DFT results

## Ni3Ba (R-3m)
HSE06 hybrid DFT results
electronic DOS in a window of about ±0.2 eV centered on the Fermi energy: 0.545 states/eV per atom
average electron speed at the Fermi level: 4.744 10⁵ m/s

## Ni3Cu (C2/m)
vdW-DF2 results
electronic DOS in a window of about ±0.2 eV centered on the Fermi energy: 1.299 states/eV per atom
average electron speed at the Fermi level: 2.185 10⁵ m/s
spin polarisation of the electronic states near the Fermi level: -67.60 %
largest local magnetic moment (spin contribution): 0.460 Bohr magnetons